Simulation summary

[r2SCAN meta-GGA] SnGe (P3m1), +0.75% biaxial strain in the (11-20) plane: (11-20) out-of-plane strain = -0.354 %
[DFT (PBEsol)] LaRuIrGa₂ (I-4m2): ab-plane ρ × λ = 28.21 10⁻¹⁶ Ω m², out-of-plane (c-axis) ρλ product = 18.04 10⁻¹⁶ Ω m², Poisson's ratio (Hill) = 0.357, polycrystalline P-wave velocity = 4.197 km s⁻¹, polycrystalline transverse sound velocity = 1.979 km s⁻¹, Debye characteristic temperature from elastic data = 251.3 K